orthorhombic Al2InAs3 (space group Cmc21) by r2SCAN+rVV10 -> atomic volume 24 Å³/atom
orthorhombic W2ScB4(110) slab (space group Immm) by DFT (r2SCAN) -> E_surf 2.8 J/m²
Pt2ZnAl (space group P4/mmm) by r2SCAN+rVV10 -> formation enthalpy -0.8 eV/atom
beta-GeSe2 (space group P21/c), (001) surface by r2SCAN+rVV10 -> electron affinity (semilocal DFT) 4.05 eV, ionization potential (semilocal DFT) 5.88 eV
rhombohedral V3TiAl2O8 (space group R-3m), Vac_O⁰ center by DFT (r2SCAN) -> vacancy-induced change in total magnetic moment 0.84 μB
orthorhombic PbCs2O3 (space group Cmcm) by HSEsol -> calculated bandgap energy 3.0 eV
triclinic In13Ge2B2As15S64 (space group P1) by r2SCAN+rVV10 -> density ρ 3.41 g/cm³, energy above the convex hull of competing phases 98 meV/atom, crystal binding energy relative to isolated atoms 3.39 eV/atom
Sn2TeSe (space group R3m) by r2SCAN+rVV10 -> density ρ 6.23 g/cm³, energy above the convex hull of competing phases 29 meV/atom, crystal binding energy relative to isolated atoms 3.36 eV/atom
cubic Ir7Ni (space group Fm-3m) by DFT (r2SCAN) -> net magnetic moment μ 0.3 μB/atom
ZnBeS2 (space group Cm) by DFT (r2SCAN) -> elastic shear modulus 49 GPa, Young's modulus (Y) 124 GPa
monoclinic BeCd2Te3 (space group Cc) by r2SCAN+rVV10 -> atomic volume 30 Å³/atom
rhombohedral AlSc3O6(0001) slab (space group R3) by DFT (r2SCAN) -> E_surf 1.6 J/m²
tetragonal Pt5TiSi(001) slab (space group P4/mmm) by DFT (r2SCAN) -> work function φ 5.3 eV
tetragonal Sn2SiS4 (space group I-42d) by r2SCAN+rVV10 -> formation enthalpy -0.5 eV/atom
orthorhombic Pt8V3Ti (space group Amm2) by DFT (r2SCAN) -> calculated bandgap energy 0.0 eV
orthorhombic AgTl3I4 (space group Pmmn) by a fit to the RPA's screening (on r2SCAN's bands) -> range-separation parameter μ 1.15 Å⁻¹
Cu2CdGeTe2S2 (space group C2) by r2SCAN+rVV10 -> density ρ 5.57 g/cm³, energy above the convex hull of competing phases 40 meV/atom, crystal binding energy relative to isolated atoms 3.42 eV/atom
cubic ZnRu2Y3N (space group Fd-3m) by DFT (r2SCAN) -> max. atomic moment 0.08 μB, μ0M 0.00 T, absolute DOS spin polarization at EF 0.00 %, FM stabilisation energy against the most favourable competing order -11 meV per magnetic atom
Li3V(SO4)3 (space group P-1) by hybrid DFT (HSE06) -> calculated bandgap energy 3.2 eV
tetragonal BePd2 (space group I4/mmm) by DFT (r2SCAN) -> atomic volume 12 Å³/atom
Ta2Ru3 (space group I4/mmm), (001) surface, slab: large by DFT (r2SCAN) -> hydrogen adsorption energy calculated with the r²SCAN functional -0.55 eV
monoclinic Nb3Ta2Te4(103) slab (space group C2/m) by DFT (r2SCAN) -> E_surf 0.4 J/m²
NaMgAlH6 (space group P-31c) by DFT (r2SCAN) -> atomic volume 11 Å³/atom
trigonal HfPd2Se2 (space group P-3m1) by DFT (r2SCAN) -> net magnetic moment μ 0.0 μB/atom